Computed values

Task: estimate the DFT (PBEsol) result for the tetragonal TiAu4 (100) surface (I4/m) (9.7 Å thick).
Answer: surface energy σ 1.9 J/m²

Task: estimate the MGGAC result for the cubic NiAl12 (001) surface (Im-3) (3.7 Å thick).
Answer: work function φ 4.1 eV